Simulation summary

Calculations on ZrHf2SSe5 [Cm, monoclinic] (+1% biaxial strain parallel to (001)) with LDA yield a computed lowest direct bandgap of 1.161 eV.
With r²SCAN, we obtain for WCu3 [Pmm2] (on the lattice of WAl3) a mean nearest-neighbor separation of 2.736 Å and an average Cu-site bond length (12 nearest neighbors) of 2.781 Å.
Calculations on SnMg2S3O [Cm, monoclinic] (+3.6% shear, axes [001] and [010]) with HSE06 yield a lowest optical-branch frequency at the BZ center (negative for an imaginary mode) of 84.74 cm-1.
With MACE-MPA-0 (machine-learned potential), we obtain for Sn4SiGe5 [Imm2] (-3% biaxial strain in the (010) plane, other dimensions held) (remark: without LO-TO splitting) a highest-frequency Γ mode without LO–TO splitting of 308 cm-1.